## pristine hexagonal La₂O₃(0001), surface O atom (bonded to Mo of the adsorbate; 3.6 Å above the adsorbate-free surface's top heavy atom) beside reacted MoF6 (split into F5MoO (with O from the slab, on La) and F (on La)), areal coverage of 0.83 per square nanometer
r²SCAN ΔSCF on r²SCAN+rVV10 geometries results
remark: its lab check passed, but had no case like this; the substrate's O line converged slowly; other products may be lower
ΔBE_initial(O 1s) vs. substrate peak: 3.94 eV